Q: What does r2SCAN+rVV10 give for Si-doped polar orthorhombic (Pca2_1) ZrO2 with Si on 6.25% of cation sites, the dopants filling adjacent cation planes normal to the polar phase's c axis in turn (stress-free, Zr30Si2O64 cell, uniform polarization reversal with the polar and spacer layers swapping roles) (remark: this method missed its lab check; real films switch at far lower fields)?
A: The intrinsic coercive field from the path's steepest slope (forward) is 4.0 MV/cm and the intrinsic coercive field from the path's steepest slope (backward) is 11.1 MV/cm.